Simulation summary

[r²SCAN] Zr-site Cu in amorphous Ni₅₀Zr₅₀, mean of the per-site values (remark: this method missed its lab check; a learned potential made the glass; only 1 site gave a value; sites were chosen for an easy hop of the host's atom): activation energy of the vacancy hop relative to Zr's own (barrier difference less binding) = 0.43 eV
[RPBE on r²SCAN geometries] Zr-site Cu in amorphous Ru₅₀Zr₅₀, mean of the per-site values (remark: the same calculation in r2SCAN missed its lab check; a learned potential made the glass; only 1 site gave a value; sites were chosen for an easy hop of the host's atom): activation energy of the vacancy hop relative to Zr's own (barrier difference less binding) = 0.10 eV
[r²SCAN] Zr-site Ir in amorphous Ru₅₀Zr₅₀, mean of the per-site values (remark: this method missed its lab check; a learned potential made the glass; only 1 site gave a value; sites were chosen for an easy hop of the host's atom): activation energy of the vacancy hop relative to Zr's own (barrier difference less binding) = 0.13 eV